Simulation summary

[r²SCAN+rVV10] hexagonal VRbCl3 (P63/mmc): largest atomic moment = 2.36 μB, magnetisation = 0.00 T, lead of parallel spins over the best other order = -173 meV per magnetic atom; vs experiment: ordered moment = 2.3 μB (for V, extrapolated to 0 K)
[r²SCAN] tetragonal CuRbSe (P4/nmm): volume = 24.8 Å³/atom